Computed values

Within PBEsol on HSE06 geometries, the (Al_Ga + Nᵢ) complex in wurtzite gallium nitride (charge +1, spin 1, about Cs symmetry, nucleus: Ga with 4 N at 1.90 to 1.96 Å, 1.96 Å from the atom with the most spin, mean of 2 alike) is found to have a quadrupole coupling eQVzz/h of ⁶⁹Ga of 44.9 MHz and a net spin on the atom (in its Voronoi cell) of 0.036 electrons.